Calculated properties

Q: What does HSE06 give for WMg4Te3O16 in #5 (-2% (001) biaxial strain)?
A: The length of lattice vector a is 9.196 Å, the cell length b is 11.01 Å, the unit-cell parameter c is 6.684 Å, the density is 5.984 g/cm³, the average distance from each atom to its closest neighbor is 1.891 Å and the smallest first-neighbour distance of tellurium is 1.827 Å.